DFT results

## m-Hf0.5Zr0.5O2 (010) slab in vacuum (P21/c, 6 cation layers), Hf and Zr on alternate atomic planes, top and bottom surfaces each with 2 × (2 F in place of one O) per 27 Å² cell
r2SCAN+rVV10 results
remark: not checked against measurements
magnitude of the difference between its faces' vacuum levels: 0.83 eV
change in ionisation energy from the bare film (from the bulk band edge, mean of both faces): 0.47 eV

## m-HfO2 (110) slab in vacuum (P21/c, 8 cation layers), HCl adsorbed on both faces, 3 per 38 Å² on each
LDA on r2SCAN+rVV10 geometries results
remark: not checked against measurements; sensitive to the arrangement of H
magnitude of the difference between its faces' vacuum levels: 0.01 eV